Calculated properties

Q: What does MACE-MPA-0 (machine-learned potential) give for Ba2AgAl (space group R3m)?
A: The ΔHf is -0.2 eV/atom.

Task: estimate the HSE06 result for chromium nitride (CrN) (space group I4/mmm, No. 139).
Answer: maximum site-projected spin moment 2.677 μB
In experiments on CrN (phase not stated), the ordered moment is 2.36 μB (for Cr, 4.2 K, low-temperature distorted phase, neutron diffraction).

Q: What does r2SCAN+rVV10 give for HfRuI6 (space group P-31m)?
A: The Hill shear modulus is 9.30 GPa, the aggregate Young's modulus Y (VRH) is 22.97 GPa, the elastic tensor component C11 is 23.35 GPa, the elastic tensor component C12 is 5.55 GPa and the elastic tensor component C13 is 7.48 GPa.

Task: estimate the rev-vdW-DF2 result for an isolated sheet of aluminum monoselenide (AlSe) (+1% in-plane biaxial strain).
Answer: energy difference ΔE with respect to the unstrained lattice 1.811 meV per atom and mean in-plane stress (σxx + σyy)/2 (negative in compression) 0.918 N/m

Q: What does PBEsol give for Sc5Co4Sn (space group P4/mmm, No. 123)?
A: The elastic tensor component C44 is 46.76 GPa, the Voigt-Reuss-Hill Poisson ratio ν_VRH is 0.297, the longitudinal sound speed in the polycrystalline material is 5.482 km s⁻¹, the polycrystalline transverse sound velocity is 2.947 km s⁻¹ and the Debye characteristic temperature from elastic data is 388.7 K.

Task: estimate the PBEsol result for PbTaNbV2O11 (space group R3m, No. 160) (under biaxial strain of +2% in the (0001) plane, other dimensions fixed).
Answer: energy difference ΔE with respect to the unstrained lattice 7.371 meV per atom and average in-plane stress (σxx + σyy)/2 (tensile > 0) 4.141 GPa

Q: What does r2SCAN+D3(BJ) give for WMoSSe3 (space group Pm)?
A: The volume is 20 Å³ per atom.

Task: estimate the PBEsol result for Co7In (space group Fm-3m) (at 2.5 GPa).
Answer: net magnetic moment μ 1.3 μB per atom

Task: estimate the r2SCAN result for MgGa2Se3Te (space group P1, No. 1) (ordered, space group P1, 42% unlike pairs).
Answer: calculated VBM–CBM gap 1.8 eV

Task: estimate the PBEsol result for LaGaSbBi (space group C2221).
Answer: volume 28 Å³ per atom

Q: What does r2SCAN give for wurtzite germanium carbide (space group P63mc, No. 186)?
A: The ΔE (vs. R3m phase) is 3.22 meV per atom.

Q: What does PET-OMAD-S (machine-learned potential) give for LaPtPb2Si (space group I4mm, No. 107) (+2.4% [110] uniaxial strain, lateral dimensions fixed)?
A: The energy difference ΔE with respect to the unstrained lattice is 4.489 meV per atom and the uniaxial stress (tension positive) is 2.332 GPa.

Task: estimate the r2SCAN+rVV10 result for Co2Ir4GaAl (space group P4/mmm, No. 123).
Answer: longitudinal sound speed in the polycrystalline material 5.118 km s⁻¹, polycrystalline transverse sound velocity 2.620 km s⁻¹ and Debye characteristic temperature from elastic data 369.9 K

Q: What does SCAN give for La2Cu6Al (space group P-3m1)?
A: The density of electronic states g(E) within roughly 0.2 eV on either side of the Fermi level is 0.521 states/eV per atom.

Q: What does PBEsol give for Al3PAsSb (space group P3m1)?
A: The calculated VBM–CBM gap is 0.4 eV.

Q: What does HSE06 give for BaCdH4F8 (space group F222, No. 22) (cell parameters taken from SrCdH4F8)?
A: The calculated VBM–CBM gap is 8.2 eV.